Cu7Cd (Fm-3m), same cell size and shape as Cu7In
functional: DFT (PBEsol)
bulk elastic modulus: 139 GPa

ZrS3 (Cmcm), at a pressure of 3 GPa
functional: rMS-RPBEl
electron effective mass m*: 0.74 m_e

Zr4RhMn (I422)
functional: PET-OMat-S (machine-learned potential)
polycrystalline shear modulus in the Voigt-Reuss-Hill approximation: 11.55 GPa
E_VRH: 33.52 GPa
stiffness matrix element C11: 132.0 GPa
stiffness matrix element C12: 111.9 GPa
stiffness matrix element C13: 94.98 GPa
stiffness matrix element C33: 153.8 GPa

La4Bi3Te (P2/c)
functional: DFT (PBEsol)
volume: 35 Å^3/atom

Mn5FePt2Ni8 (P-1)
functional: DFT (PBEsol)
net spin moment: 1.4 μB per atom

Sr2FeNbO6 (C2/m), ε_[010] = -1.2%, uniaxial
functional: hybrid DFT (HSE06)
remark: not the ground state
longest Fe–X distance (X = first-shell neighbor): 2.027 Å
average strain perpendicular to the loading direction: 0.296 %

Cs2InF5 (P4/mmm), (001) plane strained biaxially by -0.75%
functional: DFT (r2SCAN)
volume: 23 Å^3/atom

Zn4SSe2Te (P-4m2)
functional: ωB97X
calculated energy gap: 6.7 eV

YHfCoGe2 (I-4m2)
functional: MACE-MPA-0 (machine-learned potential)
polycrystalline shear modulus in the Voigt-Reuss-Hill approximation: 48.95 GPa
E_VRH: 127.0 GPa
stiffness matrix element C11: 149.2 GPa
stiffness matrix element C12: 81.01 GPa
stiffness matrix element C13: 72.04 GPa
stiffness matrix element C33: 198.4 GPa

MgIn2 (I4/mmm)
functional: vdW-DF-cx
remark: doubtful: the differences between the cells may be largely numerical noise or rounding; without LO-TO splitting
ω_max(Γ): 203 cm^-1

AuNiSn (P-62m), (11-20) plane strained biaxially by +0.8%
functional: DFT (PBEsol)
average DOS within approximately ±0.2 eV of the Fermi level: 0.542 states/eV per atom
strain energy: 0.267 meV atom⁻¹
⟨σ∥⟩ (tension positive): 0.345 GPa

RuIr2Si2 (P-3m1)
functional: DFT (r2SCAN)
enthalpy of formation: -0.6 eV per atom

CdZnS2 (P-4m2), (110) plane strained biaxially by +1.6%
functional: DFT (PBEsol)
remark: doubtful
⟨ε∞⟩: 6.318
zero-frequency electronic refractive index (directional average): 2.514

BaInP (P63/mmc), on the lattice of BaAgP
functional: DFT (LDA)
average DOS within approximately ±0.2 eV of the Fermi level: 0.344 states/eV per atom

MgHg2SSe2 (P3m1)
functional: hybrid DFT (HSE06)
average DOS within approximately ±0.2 eV of the Fermi level: 0.195 states/eV per atom

Ta4IrAg3Al4 (Amm2), at 10 GPa
functional: DFT (LDA)
average DOS within approximately ±0.4 eV of the Fermi level: 0.564 states/eV per atom

TaRhCoPt (Pmmm), ε_[001] = +1%, uniaxial
functional: DFT (LDA)
average DOS within approximately ±0.2 eV of the Fermi level: 0.746 states/eV per atom
average vF: 2.883 10⁵ m/s
spin polarization around the Fermi energy: -1.18 %
highest spin magnetic moment among all atomic sites: 0.181 Bohr magnetons
strain energy: 1.250 meV atom⁻¹
uniaxial stress (tension positive): 3.152 GPa

SiO2 (I-42d), at 6 GPa
functional: hybrid DFT (HSE06)
remark: doubtful
directional harmonic mean hole mass ⟨1/mh*⟩⁻¹: 4.845 m_e

Tl2HgSnS4 (C2)
functional: M08-HX
calculated minimum direct band gap: 4.227 eV

Mn3Se4 (P63/m), spins alternating (0001) planes
functional: MS0
remark: doubtful: it includes the strain energy of another functional's geometry
energy difference ΔE with respect to the ferromagnetically initialised state: -26.05 meV per Mn atom

Cr2Os (Fd-3m)
functional: DFT (r2SCAN)
volume: 12 Å^3/atom

VAgCd2 (P4/mmm), same cell size and shape as VCuCd2
functional: PBEsol+DMFT
calculated energy gap: 0.0 eV

MnIr2Sn (Fm-3m)
functional: MS-PBEl
calculated energy gap: 0.0 eV

HoSb2O4Cl (P4/mmm)
functional: SevenNet-0 (machine-learned potential)
enthalpy of formation: -2.1 eV per atom